When the N_O–F_O pair in InGaZnO4 [No. 10] (Ga and Zn ordered in rows, charge +1, spin 1/2, on the O site with 2 Ga and 2 Zn at a mean 2.03 Å and the O site with 3 In and 1 Zn at a mean 2.12 Å, about Cs symmetry, nucleus: N with 2 Ga at 1.92 Å and 1 Zn at 1.95 Å, part of the defect and with the most spin) is calculated with HSE06 hybrid DFT, the ¹⁴N isotropic hyperfine coupling constant is 31.6 MHz, the b(¹⁴N) in A∥ = a + 2b is 39.7 MHz, the CQ(¹⁴N) is 4.53 MHz, the EFG asymmetry (Vxx − Vyy)/Vzz is 0.19, the spin density integrated over the atom's Voronoi cell is 0.858 electrons and the spin-up minus spin-down s occupation in the atom's PAW sphere is 0.022 electrons.

When the dissociation of an isolated GeHBr3 molecule into GeBr3 and H⁻ upon capture of a free electron is calculated with PBE0-D3(BJ)//ωB97X-D3(BJ) (remark: not checked against measurements), the Eth (thermochemical, 0 K) is 2.41 eV.

We ran PBEsol on HSE06 geometries on the V_Si–V_C pair in 4H-SiC [No. 186] (4H polytype, charge 0, spin 1, on the hexagonal site of Si and the quasi-cubic site of C, about Cs symmetry, nucleus: Si with 4 C at 1.83 to 1.90 Å, 1.83 Å from the atom with the most spin, mean of 2 alike) (remark: the ground state is unsure; the isotropic part lacks core polarization) and found that its ²⁹Si isotropic hf coupling (Axx + Ayy + Azz)/3 is 6.33 MHz and its ²⁹Si dipolar hyperfine coupling T (A∥ = a_iso + 2T) is -0.34 MHz.

When CCHCHCHCC adsorbed on Si-terminated tetragonal WSi2(112) is calculated with r2SCAN+rVV10//rev-vdW-DF2 (remark: the same calculation in rev-vdW-DF2 missed its lab check), the energy of formation from CH4(g) and H2(g) is 8.38 eV.

When the reaction [C2H4S2]H* + MoCl5 → [C2H4S2]MoCl4* + HCl at a full inhibitor layer of 1,2-ethanedithiol (bound by ethanedithiol + NH2* → C2H5S2* + NH3; 3.4 per nm²), less one molecule per cell, on NH2/NH-terminated amorphous Si3N4 (4.3 NH2/nm², 4.3 NH/nm²) (1.16 nm² cell, gas at 10 Pa) is calculated with transition-state theory on rev-vdW-DF2//r2SCAN+rVV10 (remark: not checked against measurements; its edge-sharing tetrahedra may be unusually reactive; one patch of a glass that a learned potential made; the reference layer relaxed to a lower form; the slab has a lower form; with estimated vibrations), the log10 of the net rate per site in s⁻¹ at 250 °C, for this reaction in the absence of competing ones is 3.9, the log10 of the net rate per site in s⁻¹ at 400 °C, for this reaction in the absence of competing ones is 3.1 and the log10 of the net rate per site in s⁻¹ at 550 °C, for this reaction in the absence of competing ones is 2.5.

We ran HSE06-D3(BJ)//r2SCAN+rVV10 with a ωB97M-V cluster correction on the etch step (*O)2SiF(OH) + HF(g) + NH3(g) → (*O)2SiF2 + H2O(g) + NH3(g) (HF replacing OH, with NH3 as the proton's relay) on SiO2(0001) (α-quartz, 9.7 geminal SiOH/nm²) (1.44 nm² cell) (remark: not checked against measurements; a lower adsorbed state, with the proton already passed, may exist; a proton is already shared or passed in the adsorbed state) and found that its pre-reaction coadsorption energy of the two molecules (negative values indicate binding) is -1.10 eV.

When an O atom (bonded to 1 In, 1 Ga and 1 Zn; 2.73 Å from the defect) at interstitial H (charge -1; as a hydroxyl; nearest metals Ga at 2.3 Å, Zn at 2.6 Å, Ga at 2.7 Å, Zn at 2.9 Å and Zn at 3.3 Å) in amorphous In-Ga-Zn-O (In:Ga:Zn = 1:3:2) is calculated with LAK on r2SCAN geometries (remark: such values missed their lab check; a learned potential made the glass; metals trap two of the electrons, and in HSE06 such forms are almost never as stable as charge +1), the NQCC C_Q for ¹⁷O is 3.78 MHz.

We ran RPBE on Br2 adsorbed on the bare (110) facet of W (coverage 0.88 per nm², reacted: split into 2 × Br (on W), 1 Br-Br bond opened) and found that its shortest Br-W bond length between adsorbate and surface is 2.67 Å.

When the dissociation of an isolated CH3CHF2 molecule into CH3CHF and F⁻ upon capture of a free electron (parent molecule: 1,1-difluoroethane) is calculated with ωB97M-V//ωB97X-D3(BJ) (remark: not checked against measurements), the Eth (thermochemical, 0 K) is 1.85 eV.

We ran DD-PBE0 on HSE06 geometries on the Si_i–B_Si pair in Si-I (charge 0, spin 1/2, about Cs symmetry, nucleus: Si with 4 Si at 2.34 to 2.35 Å, 3.48 Å from the atom with the most spin, mean of 2 alike) (remark: this charge is never the stable one; the isotropic part lacks core polarization) and found that its ²⁹Si isotropic hf coupling (Axx + Ayy + Azz)/3 is -23.9 MHz and its ²⁹Si dipolar hyperfine coupling T (A∥ = a_iso + 2T) is -3.00 MHz.

When CH3CH(CH3)CH2CH(CH3)CH3* on Ru(10-15) is calculated with optB88-vdW//rev-vdW-DF2 (remark: the same calculation in rev-vdW-DF2 missed its lab check on binding energies), the harmonic-oscillator adsorption free energy at 10 Pa, 200 °C is 0.13 eV, the harmonic-oscillator adsorption free energy at 10 Pa, 300 °C is 0.39 eV and the harmonic-oscillator adsorption free energy at 10 Pa, 400 °C is 0.65 eV.

We ran ωB97M-V//ωB97X-D3(BJ) on the dissociative attachment process e + MoH2Cl3 → Cl + MoH2Cl2⁻ in the gas phase (remark: not checked against measurements) and found that its Eth (thermochemical, 0 K) is 0.74 eV.

When Si substituting for Al at the coincidence interface of NiAl(110) with O-terminated α-quartz SiO2(0001) (one solute atom per 1.74 nm², matched at 15:8 surface cells, rotated by 30°, SiO2 strained by 2.9% and 0.8%) is calculated with RPBE (remark: not checked against measurements; an idealized interface, with no sites tried inside the SiO2; the partner has distorted), the segregation energy at the most stable site, relative to a substitutional site in bulk NiAl (negative = favorable segregation) is -0.50 eV.

When an O vacancy with added F near the interface of amorphous HfO2 on monolayer WSe2 (2.0 Å into the amorphous HfO2 from interface 1) is calculated with HISS (remark: one site in one model; the defect moves or rebonds away from this site; includes a wider rearrangement of the stack; a lower structure may be missing; not checked against measurements), the binding energy (positive if bound) relative to a free F atom (Fermi level at the VBM of monolayer WSe2) is 5.42 eV, the binding energy (positive if bound) relative to a free F atom (Fermi level at mid-gap of monolayer WSe2) is 6.32 eV and the binding energy (positive if bound) relative to a free F atom (Fermi level at the CBM of monolayer WSe2) is 7.23 eV.

When the point defect H_i in α-Al2O3 [No. 167] (charge 0, spin 1/2, about S6 symmetry, nucleus: Al with 6 O at 1.89 to 1.97 Å and 1 H at 1.93 Å, 1.93 Å from the atom with the most spin, mean of 2 alike) is calculated with r2SCAN on HSE06 geometries (remark: this charge is never the stable one), the ²⁷Al quadrupolar coupling constant is 0.57 MHz and the spin density integrated over the atom's Voronoi cell is 0.002 electrons.

We ran rev-vdW-DF2 on SiBr2CH3(a) → SiBrCH3(a) + Br(a) on the Si-terminated (111) face of TiSi2, Strukturbericht C54 (remark: not checked against measurements) and found that its surface reaction energy ΔE, each adsorbate in its own cell is -0.08 eV.